DFT results

hafnium zirconium titanium oxide (HfZrTi2O8) (I-4m2) was studied in PBEsol, where its mass per unit volume equals 5.636 g/cm³, its mean NN distance equals 1.847 Å, its lattice constant a equals 6.770 Å, its cell parameter along the c axis equals 6.344 Å and its average distance from the Ti site to its 4 nearest neighbors equals 1.796 Å.